DFT-HSE06 run on Cu4ZrMg2Ge (#123) finished: E_form = -0.04 eV per atom
r²SCAN+D3(BJ)-ATM run on TaTiS (#129) finished: DOS within ~0.4 eV of EF = 0.504 states/eV per atom
rev-vdW-DF2 run on Ni2Pt2GeSi (#99) finished: E_form = -0.51 eV per atom
SOGGA11 run on B2NP (I-42d), -1.2% biaxial strain in the (001) plane finished: atomic volume = 8.3 A^3/atom
r²SCAN+rVV10 run on MgPbGeO4 (Pmc21) finished: E_form = -1.48 eV per atom
r²SCAN+D4 run on CaO (#194), (0001) biaxial strain, ε = +0.75% finished: ΔE vs. the undeformed cell = 1.334 meV/atom, avg. in-plane stress (+ = tension) = 2.064 GPa
GAM run on W2NbIr (Ama2) finished: theoretical energy gap = 0.00 eV
HISS run on Ga2ZnO4 (#63), in the unit cell of ZnAl2O4 finished: theoretical Eg^dir = 6.199 eV
DFT-r2SCAN run on Au2ThRb2S4 (#12) finished: atomic volume = 26.9 A^3/atom
revTPSS run on 2H-AlN, +1% [0001] uniaxial strain finished: ΔE vs. the undeformed cell = 1.005 meV/atom, tension-positive uniaxial stress = 3.228 GPa
DFT-r2SCAN run on AgYS2 (#156) (remark: doubtful: two programs disagree under PBEsol) finished: extraordinary minus ordinary refractive index = 0.004
BEEF-vdW run on GaAlY2O4S2 (#107) finished: Voigt–Reuss–Hill shear modulus = 60.10 GPa, Young's modulus E in the Hill approximation = 152.0 GPa, maximum zone-centre phonon frequency ω_max of the modelled cell = 648.0 1/cm, mixing energy relative to YAlO2S and YGaO2S in the P4mm structure = 2.323 meV/atom, Hill-averaged Poisson ratio = 0.265, polycrystalline longitudinal elastic wave velocity vl = 6.587 km s⁻¹